Al3Sc in Pm-3m, B interstitial (B(i)), B incorporated from B2H6 with loss of H2, at its preferred site coordinated to 4 Al and 2 Sc; RPBE on rescaled r²SCAN geometries (remark: not checked against measurements); solution energy without ZPE correction 1.57 eV; energy of solution corrected for zero-point vibrations using r2SCAN frequencies 1.26 eV
CoSi in P213, F interstitial (F(i)), F incorporated from HF with loss of H2, at its preferred site coordinated to 2 Si and 2 Co; RPBE on rescaled r²SCAN geometries (remark: not checked against measurements); solution energy without ZPE correction 5.65 eV; energy of solution corrected for zero-point vibrations using r2SCAN frequencies 5.61 eV
Cu interstitial in a-SiO2, charge +2, Fermi level at the gap centre, ⟨lowest-energy site⟩ averaged over the simulation cells; r²SCAN+rVV10 on r²SCAN geometries (remark: not checked against measurements; a learned potential made the glass); E_sol vs. bulk Cu 4.81 eV; solution energy relative to an isolated Cu atom 0.68 eV
phosphosilicate glass with one P to eight Si (modelled as Si32P4O74), one NH3 molecule, at one cell's lowest site, centred 2.25 Å from the nearest atom of the undisturbed glass, closest contact N to Si 1.98 Å; r²SCAN on r²SCAN+rVV10 geometries (remark: not checked against measurements; the glass is a bond-switching model); energy of solution from the gas phase (negative if energetically favourable) -0.67 eV
amorphous sp²-bonded BN, one He atom, at one cell's lowest site, centred 3.08 Å from the nearest atom of the undisturbed glass, closest contact He to B 3.08 Å; r²SCAN on r²SCAN+rVV10 geometries (remark: not checked against measurements; the glass is a bond-switching model); energy of solution from the gas phase (negative if energetically favourable) -0.01 eV
Ni3Si in Pm-3m, O bound to the Ni vacancy, O adjacent to 1 Si and 2 Ni, including the cost of creating the Ni vacancy, relative to gas-phase O2 and pure nickel; r²SCAN+rVV10 on rescaled r²SCAN geometries (remark: not checked against measurements); solution energy without ZPE correction 1.11 eV; energy of solution corrected for zero-point vibrations using r2SCAN frequencies 1.14 eV
ScAl in Pm-3m, H bound to the Al vacancy, H adjacent to 1 Al and 4 Sc, including the cost of creating the Al vacancy, relative to gas-phase H2 and pure aluminum; r2SCAN meta-GGA (remark: not checked against measurements); solution energy without ZPE correction 1.01 eV; ZPE-corrected solution energy 1.03 eV
Mo2N in I41/amd, Ti replacing Mo (Ti(Mo)); r2SCAN meta-GGA (remark: not checked against measurements; the host's order may not be its lowest; the perfect host can distort, which makes this less sure; may not be converged with the cell's size); heat of solution of titanium (references: bulk Ti and bulk Mo) -2.50 eV